HSEsol predicts that Hf8Rh2AgAu (I4/mmm) has a N(E) within ~0.4 eV of E_F of 0.440 states/eV per atom and a mixing energy relative to Hf4RhAu and Hf4RhAg in the P4/mmm structure of -1.798 meV per atom. optPBE-vdW predicts that LaLu2Ag (P4mm, tetragonal) has a N(E) within ~0.4 eV of E_F of 1.357 states/eV per atom. rev-vdW-DF2 gives Ru3RhSn8 (P422) a N(E) within ~0.4 eV of E_F of 0.560 states/eV per atom. HSE06 hybrid DFT gives pyrite-type silicon diarsenide (Pa-3, cubic) a N(E) within ~0.4 eV of E_F of 0.122 states/eV per atom.